With DFT (r2SCAN), we obtain for Au impurity in ZrC (Fm-3m) (Δμi ≤ 0 and vacancy E_f ≥ 0 as the only bounds on the rich limits, no limits from other compounds) (remark: this method missed its lab check) an equilibrium activation energy of diffusion by C vacancies, from its most stable site (Zr-rich) of 3.42 eV and an equilibrium activation energy of diffusion by C vacancies, from its most stable site (C-rich) of 4.57 eV. Calculations on dissolved Os in MoC (P-6m2) (rich limits set by the pure elements or spontaneous vacancies, ignoring other compounds) with RPBE on r2SCAN geometries (remark: the same calculation in r2SCAN missed its lab check; this route is in doubt) yield an equilibrium activation energy of diffusion by C vacancies, from its most stable site (Mo-rich) of 9.14 eV and an equilibrium activation energy of diffusion by C vacancies, from its most stable site (C-rich) of 10.25 eV. Calculations on Sb impurity in TiC (Fm-3m) (Δμi ≤ 0 and vacancy E_f ≥ 0 as the only bounds on the rich limits, no limits from other compounds) with RPBE on r2SCAN geometries (remark: the same calculation in r2SCAN missed its lab check) yield an equilibrium activation energy of diffusion by C vacancies, from its most stable site (Ti-rich) of 2.74 eV and an equilibrium activation energy of diffusion by C vacancies, from its most stable site (C-rich) of 4.24 eV.